First-principles data

| Compound | Space group | System | Method | Remark | Distance between the Ni-Al neighbours that the load stretches most (at 10% mean linear strain) [Å] | Distance between the Ni-Al neighbours that the load stretches most (at 12% mean linear strain) [Å] | Distance between the Ni-Al neighbours that the load stretches most (at 14% mean linear strain) [Å] | Distance between the Ni-Al neighbours that the load stretches most (at 16% mean linear strain) [Å] | Distance between the Ni-Al neighbours that the load stretches most (at 18% mean linear strain) [Å] | Distance between the Ni-Al neighbours that the load stretches most (at 20% mean linear strain) [Å] |
|---|---|---|---|---|---|---|---|---|---|---|
| cubic nickel monoaluminide | Pm-3m | under negative hydrostatic pressure | r2SCAN | past the first instability in r2SCAN | 2.725 | 2.774 | 2.824 | 2.874 | 2.923 | 2.973 |